First-principles data

Within PET-OMat-S (machine-learned potential), tetragonal LiZnSc$_{4}$Ni$_{2}$ [P4/mmm] is found to have a mixing enthalpy with respect to P4/mmm LiSc$_{2}$Ni and P4/mmm ZnSc$_{2}$Ni of -11.48 meV/atom.